First-principles data

At the r2SCAN on HSE06 geometries level, a mercury atom occupying a gallium lattice site in hexagonal GaN (charge +1, spin 1, about Cs symmetry, nucleus: Ga with 4 N at 1.93 to 1.95 Å, 1.95 Å from the atom with the most spin, mean of 3 alike) (remark: the isotropic part lacks core polarization; in a test radical the isotropic part was over 25% off the all-electron value) shows an isotropic hyperfine parameter a(⁶⁹Ga) of -40.0 MHz and an axial hyperfine coupling constant b of ⁶⁹Ga (with A∥ = a + 2b) of 0.67 MHz.

According to r2SCAN on HSE06 geometries, a pair made of an oxygen atom occupying an arsenic lattice site and a tin atom occupying a gallium lattice site in zinc-blende GaAs (charge +1, spin 1/2, about C3v symmetry, nucleus: Ga with 1 O at 2.03 Å and 3 As at 2.44 to 2.51 Å, 3.82 Å from the atom with the most spin, mean of 3 alike) (remark: this charge is never the stable one; the isotropic part lacks core polarization; in a test radical the isotropic part was over 25% off the all-electron value) has an isotropic hyperfine parameter a(⁶⁹Ga) of -5.58 MHz and an axial hyperfine coupling constant b of ⁶⁹Ga (with A∥ = a + 2b) of 1.88 MHz.